Calculations on tetragonal Cr5CoGa3 in P4/nmm, no. 129 with r²SCAN yield a magnetic moment of 0.00 μB per atom.